Computed values

Calculations on a ferroelectric Pca2_1 HfO$_{2}$(001) film sandwiched between W(110) electrodes under short-circuit conditions (8 cation planes thick, bcc W strained to fit the film, abrupt single-domain model, polarization counted from cubic fluorite, with 1/2 H added for each outermost cation at its top interface, polarized away from the top interface, planes counted from the interface that the polarization points away from) with r2SCAN+rVV10 (remark: not checked against measurements) yield a mean cation Bader charge q$_{Bader}$ in cation plane 7 of 2.65 e and a mean cation Bader charge q$_{Bader}$ in cation plane 8 of 2.29 e.
Calculations on a parallel-plate capacitor of wurtzite-type Al$_{0.67}$Sc$_{0.33}$N(0001) with both Pd(001) plates grounded (8 cation layers thick, ordered alloy with zigzag minority-cation chains, fcc Pd strained to match the film, abrupt interfaces, single domain, layers numbered from the interface the polarization points away from) with r2SCAN+rVV10 (remark: not checked against measurements; the electrode is strained by up to 6.7%; an electrode reconstructed) yield a mean cation Bader charge q$_{Bader}$ in cation plane 7 of 2.23 e and a mean cation Bader charge q$_{Bader}$ in cation plane 8 of 2.16 e.
Calculations on wurtzite Al$_{0.86}$B$_{0.14}$N(0001) sandwiched between short-circuited W-terminated WN(0001) electrodes (8 cation planes thick, ordered alloy with zigzag chains of the rarer cation, NiAs-type WN strained to fit the film, single domain, planes counted from the interface that the polarization points away from) with r2SCAN+rVV10 (remark: not checked against measurements; the electrode is strained by up to 5.5%; an interface reacted) yield a mean cation Bader charge q$_{Bader}$ in cation plane 7 of 2.36 e and a mean cation Bader charge q$_{Bader}$ in cation plane 8 of 2.11 e.
With r2SCAN+rVV10, we obtain for a ferroelectric Pca2_1 HfO$_{2}$(001) film sandwiched between Ir(110) electrodes under short-circuit conditions (8 cation planes thick, fcc Ir strained to fit the film, abrupt single-domain model, polarization counted from cubic fluorite, polarized from bottom to top, with one O moved from the film's outermost layer into the electrode at the top interface, one per 79 Å², neutral cell, planes counted from the interface that the polarization points away from) (remark: not checked against measurements; an electrode reconstructed; the defect may be spread over several sites) a mean cation Bader charge q$_{Bader}$ in cation plane 7 of 2.65 e and a mean cation Bader charge q$_{Bader}$ in cation plane 8 of 2.41 e.
With r2SCAN+rVV10, we obtain for a ferroelectric Pca2_1 Hf$_{0.5}$Zr$_{0.5}$O$_{2}$(001) film sandwiched between Ta-terminated TaN(111) electrodes under short-circuit conditions (8 cation planes thick, ordered alloy, rock-salt TaN strained to fit the film, abrupt single-domain model, polarization counted from cubic fluorite, with 1/2 O removed for each outermost cation at its top interface, polarized toward the top interface, planes counted from the interface that the polarization points away from) (remark: not checked against measurements; an electrode reconstructed) a mean cation Bader charge q$_{Bader}$ in cation plane 7 of 2.64 e and a mean cation Bader charge q$_{Bader}$ in cation plane 8 of 1.88 e.
Calculations on a ferroelectric Pca2_1 HfO$_{2}$(001) film sandwiched between Mo(110) electrodes under short-circuit conditions (8 cation planes thick, bcc Mo strained to fit the film, abrupt single-domain model, polarization counted from cubic fluorite, with 1/2 O removed for each outermost cation at its top interface, polarized toward the top interface, planes counted from the interface that the polarization points away from) with r2SCAN+rVV10 (remark: not checked against measurements) yield a mean cation Bader charge q$_{Bader}$ in cation plane 7 of 2.64 e and a mean cation Bader charge q$_{Bader}$ in cation plane 8 of 2.04 e.
Calculations on a parallel-plate capacitor of wurtzite-type ZnO(0001) with both Cu(111) plates grounded (t$_{FE}$ = 8 cation layers, Cu (fcc) strained to the FE, abrupt interfaces, single domain, P pointing toward higher layer numbers) with r2SCAN+rVV10 (remark: not checked against measurements) yield a mean cation Bader charge q$_{Bader}$ in cation plane 7 of 1.26 e and a mean cation Bader charge q$_{Bader}$ in cation plane 8 of 1.05 e.
Calculations on a ferroelectric Pca2_1 ZrO$_{2}$(001) film sandwiched between N-terminated TiN(111) electrodes under short-circuit conditions (abrupt-interface monodomain model, film of 8 cation planes numbered in the direction P points, TiN (rock salt) epitaxially strained to the film, P vs. cubic fluorite) with r2SCAN+rVV10 (remark: not checked against measurements; an electrode reconstructed) yield a mean cation Bader charge q$_{Bader}$ in cation plane 7 of 2.68 e and a mean cation Bader charge q$_{Bader}$ in cation plane 8 of 2.61 e.
Calculations on a shorted capacitor of tetragonal (P4mm) PbTiO3 (001) between Ru(0001) electrodes (11 cation planes thick, ending in TiO2, hcp Ru strained to fit the film, abrupt single-domain model, planes counted from the interface that the polarization points away from) with r2SCAN+rVV10 (remark: not checked against measurements) yield a mean cation Bader charge q$_{Bader}$ in cation plane 7 of 2.28 e, a mean cation Bader charge q$_{Bader}$ in cation plane 8 of 1.43 e, a mean cation Bader charge q$_{Bader}$ in cation plane 9 of 2.28 e, a mean cation Bader charge q$_{Bader}$ in cation plane 10 of 1.40 e and a mean cation Bader charge q$_{Bader}$ in cation plane 11 of 1.99 e.